formula & system & functional & remark & interatomic distance from Sc to each of its 2nd to 3rd nearest Si among the neighbours of Sc and of its original site [Å] & spring constant for stretching between scandium and each of the 2nd through 3rd closest silicon atoms adjacent to it or to its initial position [eV/Å²] & d(Sc–Si) for the 4th–5th nearest Si atoms among those neighbouring Sc or its original site [Å] & stretching constant k(Sc–Si) for the 4th–5th nearest Si among atoms neighboring Sc or its starting site [eV/Å²] & scandium–silicon separation for the 6th closest Si in the combined coordination environment of Sc and its unrelaxed site [Å] & Sc–Si stretching force constant for the 6th nearest Si among the neighbors of Sc and of its initial site [eV/Å²] \\
\hline
4H-SiC & Sc incorporated on the C sublattice, 4H, h-site C, charge +3, 2 unpaired electrons, Sc off-site, interstitial-plus-vacancy-like & DFT (PBEsol) & from a small supercell, whose images affect the defect strongly & 2.43 & 10.3 & 2.46 & 8.5 & 3.30 & -0.4 \\